1. In₄HgNi (space group Cmmm, orthorhombic): GGA-PBEsol magnetic moment per atom 0.00 μB/atom